hydrogenated amorphous SiCN with 39 atomic percent hydrogen (simulated as Si36N22C28H54), reaction Si-C + HF → Si-F + H-C of one molecule with one Si-C bond, at a representative 1.91 Å Si–C bond, with the attacked Si coordinated by 1 N and 3 C, and the leaving C by 4 Si at 99°, 102° and 108° to that bond / transition-state theory on r²SCAN+rVV10 (remark: not checked against measurements; the glass is a bond-switching model; may be several orders of magnitude too high; no tunnelling or back reaction) / log10 of the rate constant in s⁻¹ (once the molecule is beside the bond, 25 °C): -20.2 / log10 of the rate per bond in s⁻¹ (in equilibrium with the gas at 1 bar, 25 °C): -21.0
atomic N adlayer on Si-terminated C54-TiSi2(111), in-plane cell area 1.36 nm² / optB88-vdW//rev-vdW-DF2 (remark: not checked against measurements) / mean formation energy per adsorbate (0.7 per nm², against N2(g)): -1.26 eV / mean formation energy per adsorbate (2.2 per nm², against N2(g)): -1.37 eV / mean formation energy per adsorbate (4.4 per nm², against N2(g)): -1.41 eV
polar tetragonal (P4mm) BaTiO3(001) slab between the (001) faces of two short-circuited platinum electrodes, 16 cation planes thick, ending in TiO2 below and BaO above, fcc Pt strained to fit the film, abrupt single-domain model, polarized toward the top interface, reached by spontaneous reversal from the opposite polarity, planes counted from the interface that the polarization points away from / r²SCAN+rVV10 (remark: not checked against measurements) / mean cation Bader charge in cation plane 1: 2.19 e / mean cation Bader charge in cation plane 2: 1.57 e / mean cation Bader charge in cation plane 3: 2.28 e / mean cation Bader charge in cation plane 4: 1.56 e / mean cation Bader charge in cation plane 5: 2.28 e / mean cation Bader charge in cation plane 6: 1.56 e
initially bare rutile TiO2(110), after replacing 3.5 O per nm² by 2 Cl each, 1.15 nm² cell / r²SCAN+rVV10 (remark: from a provisional projection; sensitive to the slab's thickness) / mean ICOHP of the intact back bonds to O before the modification (surface Ti bonded to 1 Cl of the added atoms): -4.24 eV / mean ICOHP of the intact back bonds to O after the modification (surface Ti bonded to 1 Cl of the added atoms): -4.03 eV
CHNH* → CNH* + H* on Co/Si-terminated CoSi(100) / r²SCAN+rVV10//rev-vdW-DF2 (remark: the same calculation in rev-vdW-DF2 missed its lab check; the slab's lower magnetic state isn't used) / activation barrier from the adsorbed reactant: 0.95 eV
gas-phase reaction MoCl4(PMe3)2 + NH3 → MoCl3(NH2)(PMe3)2 + HCl / PBE0-D3(BJ) (remark: not checked against measurements) / reaction enthalpy at 298 K: 48.7 kJ/mol / reaction entropy at 298 K and 1 bar: -21 J/(mol K)
amorphous 2:1:1 indium-gallium-zinc oxide, In atom (with a share of the trapped electrons; neighbours O at 2.07, 2.10 and 2.11 Å; nearest metal In at 2.86 Å; 4.0 Å from the defect) at an O vacancy holding one H (charge -1; as H on metal; the missing O was bonded to 1 In and 2 Ga; nearest metals Ga at 1.9 Å, In at 2.0 Å, Ga at 2.7 Å, Zn at 3.1 Å and Zn at 3.3 Å) / HSE06 ΔSCF on r²SCAN geometries (remark: not checked against measurements; a learned potential made the glass; it may ionize in a larger cell; metals trap two of the electrons, and in HSE06 such forms are almost never as stable as charge +1; without the cell's charged background, about 0.2 eV higher per unit of positive charge) / core-level In 3d binding-energy shift (relative to its element's mean in the defect-free film): -0.56 eV
SiO2(101) (α-cristobalite) with a surface hydroxyl density of 4.9 nm⁻² in the form of single silanols, etch step (*O)3Si(OH) + H2O(g) + H2O(g) → (*O)2Si(OH)2 + *OH + H2O(g) (H2O breaking the Si-O back bond, with a second H2O as the proton's relay), surface area of 1.63 nm² per cell / ωB97M-V//r²SCAN+rVV10 (remark: r2SCAN+rVV10 missed its lab check on barriers; a higher saddle may lie on the way) / activation barrier (from the adsorbed state): 1.79 eV / transition-state energy (relative to the separated reactants): 0.42 eV / reverse barrier (from the adsorbed products): 0.42 eV
CH3NH adsorbed on Si-terminated ZrSi2(021) (axes c < a < b) / rev-vdW-DF2 / net Bader charge on the adsorbate: -0.74 e / work function change on adsorption (one adsorbate per 0.92 nm²): -0.60 eV / highest harmonic wavenumber of the adsorbate: 3293 cm-1
bare Mo(110), reaction OH* → O* + H* (ligand's decomposition on a metal; following H2O → OH* + H), 1.12 nm² cell / rev-vdW-DF2//r²SCAN+rVV10 / activation barrier: 0.65 eV / reverse barrier: 1.72 eV
bare TiN(100) versus amorphous SiO2 with 4.1 OH per nm², initial uptake of MoCl5 after the inhibitor butyltrihydroxysilane (100 Pa; a full layer wherever it stays), precursor at 10 Pa / transition-state theory on r²SCAN+rVV10 (no better than guessing on published processes) (remark: this method missed its lab check on sticking probabilities; first steps on ideal surfaces, not a film's selectivity; one patch of a glass that a learned potential made; the slab has a lower form; this approach missed its lab check on selectivity; uptake on SiO2 is rough; uptake on TiN(100) is rough) / log10 of the uptake rate on TiN(100) over that on SiO2 (250 °C): -42.6 / log10 of the uptake rate on TiN(100) over that on SiO2 (400 °C): -33.5
non-crystalline Ga-Zn oxide of metal composition Ga:Zn = 2:1, 12 O atoms (those within 4 Å of the defect) at interstitial H (charge -1; as H on metal; nearest metals Ga at 1.6 Å, Ga at 2.1 Å, Ga at 2.9 Å, Zn at 3.1 Å and Zn at 3.2 Å) / DFT-r2SCAN (remark: not checked against measurements; a learned potential made the glass; usually not the lowest form at this charge; includes a lasting rearrangement of the glass; without the cell's charged background, about 0.2 eV higher per unit of positive charge) / mean initial-state O 1s binding-energy shift (relative to the same atoms without the defect): -0.14 eV